First-principles data

r2SCAN meta-GGA gives YAg3Cl6 in R-3 a density of 4.11 g/cm³, an energy above competing phases of 11 meV/atom and a cohesive energy of 3.48 eV/atom. derived from a search for surface states (r2SCAN) gives layered perovskite Nb2Sr2O7 in Cmc21 a share of the crystal's semilocal gap that the face keeps of 99 %. RPBE predicts that Zr2Hf3Ge3 in Cmcm (slab: large) (remark: −1.10 eV and −1.08 eV on other faces) has an adsorption energy of H by RPBE of -1.35 eV. r2SCAN+rVV10 predicts that wurtzite GaAs in P63mc has a density of 5.34 g/cm³, an energy above competing phases of 12 meV/atom and a cohesive energy of 3.48 eV/atom. In experiments on GaAs (F-43m), the density is 5.318 g/cm³ (298 K) and the cohesive energy is 3.26 eV per atom (printed per chemical bond, four bonds per atom pair). r2SCAN+rVV10 gives Tc2TiSb in Fm-3m a volume of 15.5 Å³/atom. G0W0 with spin-orbit coupling gives Pb5Bi2S8 in P-3m1 a theoretical band gap of 0.68 eV. HSE06 hybrid DFT gives KLaSiO4 in Pnma a theoretical least direct gap of 5.44 eV. r2SCAN meta-GGA predicts that the (221) surface of Y3Tl in Pm-3m has a work function of 2.96 eV. r2SCAN meta-GGA predicts that In2MgN2 in P63/mmc has a density of 6.44 g/cm³, an energy above competing phases of 7 meV/atom and a cohesive energy of 3.57 eV/atom. r2SCAN meta-GGA predicts that interstitial B in YB4 in P4/mbm has a binding energy of one added B atom of -2.47 eV, a volume that one added B atom takes up of 5.1 Å³ and a change of the cell's net moment with one B atom added of 0.00 μB. r2SCAN+rVV10 gives a (010) slab of wolframite-type TaScO4 a semilocal electron affinity of 2.75 eV and a semilocal ionisation energy of 7.44 eV. r2SCAN meta-GGA predicts that the (10-10) surface of SrPd2Ga3 in P6/mmm (remark: on the SrGa side of (10−10), S nearest to Sr, H to Ga) has a barrier to splitting adsorbed H2S in r2SCAN of 0.00 eV and a transition-state energy for splitting H2S in r2SCAN of -0.575 eV.